DFT results

We ran DFT (PBE) on orthorhombic HfRu2IrO8 (space group No. 71) and found that its near-Fermi-level density of states (DOS, window half-width ≈ 0.4 eV) is 0.606 states/eV per atom.
We ran DFT-LDA on TaPbSeS (space group P31m) (remark: doubtful) and found that its near-Fermi-level density of states (DOS, window half-width ≈ 0.4 eV) is 0.318 states/eV per atom.